Computed values

r2SCAN ΔSCF run on zinc blende GaP, zirconium atom occupying a gallium lattice site (Zr_Ga), charge +1, atom: Ga with 4 P at 2.35 to 2.38 Å, 3.9 Å from the defect (remark: such values missed their lab check, which had only other elements; one k-point can split like atoms by about 0.3 eV) finished: EB(Ga 2p) − EB(Ga 2p, perfect crystal) = 0.33 eV, Ga 2p BE shift due to initial-state effects, relative to the perfect lattice = 0.35 eV, final-state term of the Ga 2p CLS (referenced to the defect-free bulk) = -0.02 eV
PBEsol ΔSCF on HSE06 geometries run on (0001) GaN capped with Al2SiO5, Ga atom (bonded to 1 O at 1.91 Å and 3 N at 1.92 to 1.96 Å; bonded to the added O; 1.6 Å into the GaN from the interface at the N face (000-1) of GaN) at an N dangling bond (backed by three Ga) with O in place of the N (charge 0; 1.2 Å into the GaN from the interface at the N face (000-1) of GaN) in a stack (remark: atoms' shifts narrowly missed their lab check; one small model of the interface) finished: EB(Ga 2p) − ⟨EB⟩(Ga 2p inside defect-free GaN) = 0.31 eV, Ga 2p core-level shift in the initial-state approximation, relative to the average for atoms inside the GaN in the absence of the defect = 0.08 eV, screening contribution to the Ga 2p core-level shift, referenced to the average inside the GaN without the defect = 0.23 eV
r2SCAN ΔSCF run on amorphous Ga-Zn oxide (Ga:Zn = 1:2), Ga atom (with a share of the trapped electrons; neighbours O at 1.86, 1.89 and 1.94 Å; nearest metal Ga at 2.47 Å; 3.79 Å from the defect) at interstitial H (charge -1; as a hydroxyl; nearest metals Zn at 2.4 Å, Zn at 2.5 Å, Ga at 2.6 Å, Zn at 2.7 Å and Ga at 3.2 Å) (remark: not checked against measurements; a learned potential made the glass; the structure isn't a minimum in HSE06; metals trap two of the electrons, and in HSE06 such forms are almost never as stable as charge +1; includes a lasting rearrangement of the glass; without the cell's charged background, about 0.2 eV higher per unit of positive charge) finished: Ga 2p core-level shift (CLS) from the mean Ga binding energy in the pristine film = 0.09 eV
LAK ΔSCF on r2SCAN geometries run on amorphous In-Ga oxide (In:Ga = 1:5), Ga atom (with a share of the trapped electrons; neighbours O at 1.89, 1.95 and 1.97 Å; nearest metal Ga at 2.52 Å; 1.97 Å from the defect) at an O vacancy holding one H (charge -1; as H on metal; the missing O was bonded to 1 In and 2 Ga; nearest metals Ga at 1.3 Å, Ga at 2.0 Å, In at 2.2 Å, Ga at 3.5 Å and Ga at 3.6 Å) (remark: not checked against measurements; a learned potential made the glass; metals trap two of the electrons, and in HSE06 such forms are almost never as stable as charge +1; without the cell's charged background, about 0.2 eV higher per unit of positive charge) finished: Ga 2p core-level shift (CLS) from the mean Ga binding energy in the pristine film = -1.20 eV
HSE06 ΔSCF run on fully strained Al0.25Ga0.75N on (0001) GaN, Ga atom (bonded to 3 N at 1.97 to 2.10 Å and 1 Ga at 2.67 Å; 1.8 Å from the defect's centre; 6.4 Å into the GaN from the interface at the Ga face (0001) of GaN) at an N vacancy (charge -1; 6.2 Å into the GaN from the interface at the N face (000-1) of GaN) in a stack (remark: atoms' shifts narrowly missed their lab check; one small model of the interface; the alloy is an ordered stand-in) finished: Ga 2p binding energy shift with respect to the same atom without the defect = -0.86 eV
HSE06 ΔSCF on r2SCAN geometries run on amorphous In-Ga-Zn-O (In:Ga:Zn = 1:2:1), Ga atom (with a share of the trapped electrons; neighbours O at 1.91, 1.92 and 1.93 Å; nearest metal Ga at 2.57 Å; 1.44 Å from the defect) at an O vacancy (charge 0; the missing O was bonded to 1 In and 2 Ga; nearest metals Ga at 1.4 Å, Ga at 1.5 Å, In at 3.3 Å, In at 3.4 Å and Ga at 3.5 Å) (remark: not checked against measurements; a learned potential made the glass; includes a lasting rearrangement of the glass) finished: Ga 2p core-level shift (CLS) from the mean Ga binding energy in the pristine film = -0.22 eV
r2SCAN ΔSCF run on amorphous In-Ga-Zn-O (In:Ga:Zn = 3:1:2), Ga atom (with a share of the trapped electrons; neighbours O at 1.87, 1.88 and 1.98 Å; nearest metal In at 2.64 Å; 1.83 Å from the defect) at an O vacancy (charge 0; the missing O was bonded to 2 In, 1 Ga and 1 Zn; nearest metals In at 1.7 Å, Ga at 1.8 Å, In at 2.7 Å, Zn at 2.7 Å and Ga at 3.6 Å) (remark: not checked against measurements; a learned potential made the glass) finished: Ga 2p core-level shift (CLS) from the mean Ga binding energy in the pristine film = -0.48 eV
HSE06 ΔSCF on r2SCAN geometries run on amorphous In-Ga-Zn oxide (In:Ga:Zn = 4:1:1), Ga atom (neighbours O at 1.84, 1.85, 1.85 and 1.88 Å; nearest metal In at 3.06 Å), defect-free, quenched sample 7 (remark: not checked against measurements; a learned potential made the glass) finished: Ga 2p core-level shift (CLS) from the mean Ga binding energy in the pristine film = 0.15 eV
PBEsol ΔSCF on HSE06 geometries run on Al2O3 on Al0.25Ga0.75N(0001), Ga atom (bonded to 3 N at 1.90 to 1.92 Å and 1 F at 1.98 Å; bonded to the added F; 1.2 Å into the Al0.25Ga0.75N from the interface at the Ga face (0001) of Al0.25Ga0.75N) at an O vacancy with added F (charge +1; 0.8 Å into the amorphous Al2O3 from the interface at the Ga face (0001) of Al0.25Ga0.75N) in a stack (remark: atoms' shifts narrowly missed their lab check; one small model of the interface; the glass has partly ordered) finished: EB(Ga 2p) − ⟨EB⟩(Ga 2p inside defect-free Al0.25Ga0.75N) = 0.98 eV, Ga 2p core-level shift in the initial-state approximation, relative to the average for atoms inside the Al0.25Ga0.75N in the absence of the defect = 0.76 eV, screening contribution to the Ga 2p core-level shift, referenced to the average inside the Al0.25Ga0.75N without the defect = 0.22 eV
r2SCAN ΔSCF run on amorphous In-Ga-Zn oxide (In:Ga:Zn = 3:2:1), Ga atom (with a share of the trapped electrons; neighbours O at 1.85, 1.88 and 1.98 Å; nearest metal In at 2.88 Å; 1.82 Å from the defect) at an O vacancy (charge 0; the missing O was bonded to 1 In and 2 Ga; nearest metals In at 1.7 Å, Ga at 1.8 Å, Ga at 2.6 Å, Ga at 3.1 Å and In at 3.8 Å) (remark: not checked against measurements; a learned potential made the glass) finished: Ga 2p core-level shift (CLS) from the mean Ga binding energy in the pristine film = -0.45 eV
HSE06 ΔSCF on r2SCAN geometries run on amorphous In-Ga-Zn-O (In:Ga:Zn = 2:3:1), Ga atom (with a share of the trapped electrons; neighbours O at 1.91, 1.92 and 1.93 Å; nearest metal Ga at 2.47 Å; 2.02 Å from the defect) at an O vacancy (charge 0; the missing O was bonded to 2 Ga and 1 Zn; nearest metals Ga at 0.9 Å, Ga at 2.0 Å, Zn at 2.2 Å, Zn at 2.9 Å and Ga at 3.2 Å) (remark: not checked against measurements; a learned potential made the glass; includes a lasting rearrangement of the glass) finished: Ga 2p core-level shift (CLS) from the mean Ga binding energy in the pristine film = -0.21 eV
r2SCAN ΔSCF run on amorphous Ga2O3, Ga atom (neighbours O at 1.84, 1.84 and 1.94 Å; H at 1.54 Å; nearest metal Ga at 2.92 Å; 1.54 Å from the defect) at an O vacancy with one H 3.0 Å away (charge -1; as H on metal; the missing O was bonded to 3 Ga; the metals nearest to the vacant site are Ga at 1.5 Å, Ga at 1.8 Å, Ga at 2.3 Å, Ga at 3.2 Å and Ga at 3.5 Å) (remark: not checked against measurements; a learned potential made the glass; metals trap two of the electrons; without the cell's charged background, about 0.2 eV higher per unit of positive charge) finished: Ga 2p core-level shift (CLS) from the mean Ga binding energy in the pristine film = -0.81 eV
r2SCAN ΔSCF run on amorphous Ga-Zn-O with Ga:Zn = 5:1, Ga atom (neighbours O at 1.87, 1.91, 1.93, 1.97 and 1.98 Å; nearest metal Ga at 2.82 Å), no defects, quench #7 (remark: not checked against measurements; a learned potential made the glass) finished: Ga 2p core-level shift (CLS) from the mean Ga binding energy in the pristine film = 0.10 eV
LAK ΔSCF on r2SCAN geometries run on amorphous Ga-Zn oxide (Ga:Zn = 1:1), Ga atom (with a share of the trapped electrons; neighbours O at 1.93, 1.93 and 1.96 Å; nearest metal Zn at 2.38 Å; 4.32 Å from the defect) at interstitial H (charge -1; as a hydroxyl; nearest metals Ga at 2.3 Å, Zn at 2.4 Å, Zn at 2.6 Å, Zn at 2.7 Å and Zn at 2.9 Å) (remark: not checked against measurements; a learned potential made the glass; metals trap two of the electrons; without the cell's charged background, about 0.2 eV higher per unit of positive charge) finished: Ga 2p core-level shift (CLS) from the mean Ga binding energy in the pristine film = -0.51 eV
r2SCAN ΔSCF on HSE06 geometries run on SiO2 on the polar planes of GaN, Ga atom (bonded to 1 F at 1.78 Å and 3 N at 1.93 to 1.95 Å; bonded to the added F; 0.8 Å into the GaN from the interface at the Ga face (0001) of GaN) at a Ga dangling bond (backed by three N) with added F (charge 0; at the interface at the Ga face (0001) of GaN) in a stack (remark: atoms' shifts narrowly missed their lab check; one small model of the interface) finished: EB(Ga 2p) − ⟨EB⟩(Ga 2p inside defect-free GaN) = -0.01 eV
r2SCAN ΔSCF on HSE06 geometries run on Si3N4 on the polar planes of GaN, Ga atom (bonded to 3 N at 1.92 to 1.93 Å; 2.0 Å from the defect's centre; 5.9 Å into the GaN from the interface at the Ga face (0001) of GaN) at an N vacancy (charge +1; 6.0 Å into the GaN from the interface at the N face (000-1) of GaN) in a stack (remark: atoms' shifts narrowly missed their lab check; one small model of the interface) finished: EB(Ga 2p) − ⟨EB⟩(Ga 2p inside defect-free GaN) = 0.61 eV